K<sub>3</sub>OCl (No. 62) / r²SCAN / formation energy -1.58 eV/atom
KLi<sub>2</sub>BO<sub>3</sub> (No. 62) / r²SCAN / net magnetic moment 0.00 μB/atom
TiMoN<sub>2</sub> (No. 194) / r²SCAN / volume 9.7 Å³/atom
chalcopyrite lithium indium ditelluride (No. 122) / r²SCAN+rVV10 / volume 32.7 Å³/atom